First-principles data

Hg3MnS2F6 (space group P-3m1, trigonal) | r²SCAN+U+rVV10 shifted to the HSE06 gap | n⊥c (λ = 589 nm): 2.16 | refractive index at 589 nm for light polarized along c: 1.93
cesium scandium zirconium sulfide (Cs3Sc3ZrS8) (space group R-3m, rhombohedral) | r²SCAN+rVV10 shifted to the HSE06 gap | n⊥c (λ = 589 nm): 2.57 | refractive index at 589 nm for light polarized along c: 2.35
B2O3 (space group C2/m, monoclinic) | r²SCAN+rVV10 shifted to the HSE06 gap | n(589 nm) at 30° from c: 1.53 | refractive index for 589 nm light polarised at an angle of 25° to the a-axis: 1.63 | nb(589 nm): 1.68 [experiment: B2O3 (phase not stated): refractive index = 1.648 (at 589 nm, in the basal plane)]
MgPuN2 (space group C2/m) | r²SCAN shifted to the HSE06 gap | refractive index for 589 nm light polarised at an angle of 34° to the a-axis: 3.03 | n(589 nm) at 11° from c: 3.12 | nb(589 nm): 3.89